Simulation summary

SiBrI$_3$/C49-TiSi$_2$(021) (Si-terminated, a < c < b)
functional: rev-vdW-DF2
remark: some starts fell apart, so it may be short-lived
adsorbate Br–Si bond length: 2.23 angstrom
adsorbate Si–I bond length: 2.47 angstrom